DFT results

formula, space group, system, functional, ionization energy [eV]
trigonal TiSiC2, P3m1, "(11-20) slab, 9.7 Å film", HSEsol, 4.70
rhombohedral GaAlP2, R3m, "(11-20) slab, 3.9 Å film", PBE, 5.82
trigonal CdZnSSe, P3m1, "(11-20) slab, 8.1 Å film", PBEsol, 5.99
hexagonal Ge3Si, P63mc, "(10-10) slab, 10.4 Å film, hydrogen-capped", r2SCAN+rVV10, 4.60